Simulation summary

Nb6VCr (space group I4/mmm) | r²SCAN | electrons per atom (filled shells, Nb 4d): 4.3 | band centre from the Fermi level (filled shells, Nb 4d): -1.83 eV | electrons per atom (filled shells, V 3d): 3.8 | band centre from the Fermi level (filled shells, V 3d): -1.53 eV | electrons per atom (filled shells, Cr 3d): 5.0 | band centre from the Fermi level (filled shells, Cr 3d): -1.84 eV
LiPr2OsO6 (space group P21/c) | r²SCAN | mean spins with what they induce (Os): 3 μB
V5Sb4 (space group I4/m) | r²SCAN | resistivity times mean free path along worst axis: 177 ×10⁻¹⁶ Ω m² | spin polarisation of current: -39 %
Ca3Co4Si4 (space group I-43m) | r²SCAN | mean Bader basin volume (Ca): 13.0 Å³ | mean Bader basin volume (Co): 15.1 Å³ | mean Bader basin volume (Si): 19.6 Å³
SrCa3Pd (space group Amm2) | r²SCAN | absorption of a small sphere in water (400 to 700 nm): 60 μm²/μm³ | absorption of a small sphere in water (700 to 1350 nm): 6.4 μm²/μm³
CuF2·2H2O (space group C2/m) | HSE06 | sizes of the largest moments within atomic spheres (Cu): 0.81 μB [measured: ordered moment = 0.8 μB (for Cu, neutron diffraction)]
Ca2Pd4BiSb3 (space group P-4m2) | r²SCAN | reflectance (450 nm): 31 % | reflectance (550 nm): 45 % | reflectance (633 nm): 65 % | reflectance (650 nm): 66 %
Hf2SnP (space group R3m) | r²SCAN | nearest neighbours (Hf–P): 2.53 Å | nearest neighbours (Hf–Sn): 3.01 Å
Ti2Ta6W (space group P-3m1) | r²SCAN | interband ε2 (0.5 eV): 148 | interband ε2 (0.75 eV): 93 | interband ε2 (1 eV): 42 | interband ε2 (1.25 eV): 22 | interband ε2 (1.5 eV): 15 | interband ε2 (2 eV): 11
Ag2CoSn3Se8 (space group R-3m) | r²SCAN | electrons per atom (filled shells, Ag 4d): 9.8 | band centre from the Fermi level (filled shells, Ag 4d): -4.01 eV | electrons per atom (filled shells, Co 3d): 7.7 | band centre from the Fermi level (filled shells, Co 3d): -1.81 eV | electrons per atom (filled shells, Sn 5s): 1.3 | band centre from the Fermi level (filled shells, Sn 5s): -8.14 eV
SrMn(SeO4)2 (space group R-3) | r²SCAN+U | electrons per atom (filled shells, Mn 3d): 5.1 | band centre from the valence band top (filled shells, Mn 3d): -1.93 eV | electrons per atom (filled shells, Se 4p): 1.4 | band centre from the valence band top (filled shells, Se 4p): -6.59 eV | electrons per atom (filled shells, O 2p): 4.9 | band centre from the valence band top (filled shells, O 2p): -3.49 eV
Hg6TiAs4Cl7 (space group Pa-3) | r²SCAN+rVV10 | net moment: 0.0 μB per atom
KLu(C2O4)2·4H2O (space group I41/a) | HSE06 | theoretical band gap: 5.3 eV
MgScAlS4 (space group Imma) | r²SCAN | electron mass (along a): 0.39 m_e | electron mass (along b): 0.50 m_e | electron mass (along c): 0.57 m_e
Ba3YMg4 (space group P4/mmm) | r²SCAN | shear modulus: 13.8 GPa | Young's modulus: 34.0 GPa | Poisson ratio: 0.23 | density: 3.30 g/cm³ | hydrostatic bulk modulus: 21.0 GPa | universal anisotropy index: 1.9
PbFeO(BO3) (space group Pnma) | HSE06 | theoretical band gap: 3.5 eV
GdCuO3 (space group Pnma) | r²SCAN | hole mass (along b): 2.7 m_e | hole mass (along c): 2.8 m_e | hole mass (along a): 4.5 m_e
LaPt3In3 (space group P63/m) | r²SCAN | theoretical band gap with spin-orbit coupling: 0.00 eV
SrLa3Cu2O8 (space group Amm2) | HSE06 | sizes of the largest moments within atomic spheres (Cu): 0.97 μB | sizes of the largest moments within atomic spheres (O): 0.21 μB
C28H28MnN6O12 (space group P-1) | r²SCAN+rVV10 | electron density of states mass: 5.5 m_e | effective density of conduction states at 300 K: 3.2e+20 per cm³ | distance to the next conduction band of its spin: 0.02 eV | distance to the conduction bottom of the other spin: 0.05 eV | hole density of states mass: 13 m_e | effective density of valence states at 300 K: 1.2e+21 per cm³
AcBiOSe2 (space group P4/nmm) | r²SCAN+rVV10 | hole mass (in the ab plane): 1.0 m_e | hole mass (along c): 20 m_e
V3GeC2 (space group P63/mmc) | r²SCAN | electrons per atom (filled shells, C 2p): 3.3 | band centre from the Fermi level (filled shells, C 2p): -4.74 eV
InVI2F (space group P4/mmm) | r²SCAN+U+rVV10 | field gradient Vzz (In): -0.047 ×10²¹ V/m² | field gradient's asymmetry (In): 0.00 | quadrupole coupling size (In): 0.883 MHz | highest NQR line (In): 0.147 MHz | field gradient Vzz (V): -7.97 ×10²¹ V/m² | field gradient's asymmetry (V): 0.00
AsTe (space group C2) | r²SCAN+rVV10 | nearest neighbours (As–As): 2.48 Å | nearest neighbours (As–Te): 2.63 Å
MnAl3 (space group P42/mnm) | r²SCAN+SOC | magnetic anisotropy constant: 0.23 MJ/m³ | magnetic anisotropy energy: 0.092 meV per magnetic atom
PtAuTe4 (space group C2/m) | r²SCAN+rVV10 | states at the Fermi level per eV per atom of its element (Pt 5d): 0.22 | states at the Fermi level per eV per atom of its element (Au 5d): 0.17 | states at the Fermi level per eV per atom of its element (Te 5s): 0.022 | states at the Fermi level per eV per atom of its element (Te 5p): 0.38
K2MgSiTe4 (space group I-42m) | r²SCAN+rVV10 | quadrupole coupling size (Mg): 3.46 MHz | highest NQR line (Mg): 1.04 MHz | field gradient Vzz (Si): -0.136 ×10²¹ V/m² | field gradient's asymmetry (Si): 0.00 | field gradient Vzz (Te): 47.7 ×10²¹ V/m² | field gradient's asymmetry (Te): 0.28
Sr10Si10O (space group Immm) | r²SCAN | shear modulus: 35.6 GPa | Young's modulus: 86.0 GPa | Poisson ratio: 0.21 | density: 3.50 g/cm³ | hydrostatic bulk modulus: 48.8 GPa | universal anisotropy index: 0.06
SrCoAgP (space group P4/nmm) | r²SCAN | largest spin moment within a sphere: 0.61 μB
Ba2ZnIn3Al4 (space group P-4m2) | r²SCAN | field gradient Vzz (Ba): 3.31 ×10²¹ V/m² | field gradient's asymmetry (Ba): 0.52 | quadrupole coupling size (Ba): 18.9 MHz | highest NQR line (Ba): 9.84 MHz | field gradient Vzz (Zn): -4.37 ×10²¹ V/m² | field gradient's asymmetry (Zn): 0.00
UCo4B (space group P6/mmm) | r²SCAN | absorption of a small sphere in water (400 to 700 nm): 11 μm²/μm³ | absorption of a small sphere in water (700 to 1350 nm): 3.6 μm²/μm³
LaMg11Al (space group C2/m) | r²SCAN | interband ε2 (3 eV): 8.0 | interband ε2 (5 eV): 1.5